Computed values

formula & space group & case & theory & remark & result \\
\hline
trigonal Ir$_{2}$Al$_{3}$ & P-3m1 & neutral aluminum self-interstitial, Al-rich environment, 45 atoms per supercell & SevenNet-0 (machine-learned potential) & - & defect formation enthalpy ΔH$_{f}$ -0.6 eV \\
Zr2CoSi & Pmc21 & - & optB88-vdW & doubtful: it includes the strain energy of another functional's geometry & ΔE$_{f}$ -0.6 eV atom⁻¹ \\
tetragonal Pd$_{2}$CuSn & P4/mmm & neutral antisite tin on the copper sublattice, 32-atom supercell & GGA-PBEsol & - & density of states N(E) averaged over approximately E$_{F}$ ± 0.4 eV 0.499 states/eV per atom \\
rhombohedral Ti$_{2}$GeN & R-3m & - & GGA-PBEsol & - & density of states N(E) averaged over approximately E$_{F}$ ± 0.4 eV 0.653 states/eV per atom \\
CoAuSn$_{4}$ & - & thin film exposing the (10-10) face, parent-cubic {211} orientation, with a thickness of about 8 Å & LDA & - & vacuum work function 4.5 eV \\
monoclinic Sc$_{3}$Co$_{7}$Ga$_{2}$ & C2/m & substitutional iron on the cobalt site (6-fold site), 1 in every 21 substituted & GGA-PBEsol & - & density of states N(E) averaged over approximately E$_{F}$ ± 0.4 eV 1.121 states/eV per atom; DOS spin polarization near E$_{F}$ -31.31 %; net magnetic moment of the simulation cell (spin only) 13.91 μ_B; largest local spin magnetic moment μ$_{spin}$ 1.808 μ_B \\
hexagonal BeLa$_{3}$CrS$_{7}$ & P6$_{3}$ & neutral missing sulfur atom (site 3 of 3), 24-atom supercell & r2SCAN+rVV10 & not the ground state; doubtful & calculated widest DOS gap near the Fermi level E$_{F}$ 0.500 eV \\
hexagonal magnesium diboride & - & - & r2SCAN+rVV10 & - & density of states N(E) averaged over approximately E$_{F}$ ± 0.2 eV 0.218 states/eV per atom; Fermi-surface average of v$_{F}$ 8.750 10⁵ m/s \\
triclinic RuOs$_{2}$P$_{12}$ & P-1 & - & r²SCAN & - & density 6.050 g/cm^3; mean nearest-neighbor separation 2.209 Å; unit-cell parameter a 4.726 Å; b 7.172 Å; unit cell dimension c 7.563 Å; average distance d$_{avg}$ from Os to the 6 nearest atoms 2.379 Å \\
orthorhombic MoNi$_{2}$Si$_{3}$ & Pmc2$_{1}$ & neutral antisite nickel on the silicon sublattice (9-fold site), 24-atom supercell & r²SCAN & - & density of states N(E) averaged over approximately E$_{F}$ ± 0.4 eV 0.468 states/eV per atom \\
TiIrAu & - & thin film exposing the (100) face, thickness: approx. 13 Å, indexing: ordered cell, substitution: Pt for outermost Au & r²SCAN & - & vacuum work function 4.7 eV \\
orthorhombic MgZn$_{4}$Se$_{4}$Te(010) slab & Imm2 & thickness t = 8.2 Å & SG4 & doubtful: it includes the strain energy of another functional's geometry & E$_{surf}$ 0.3 J/m^2 \\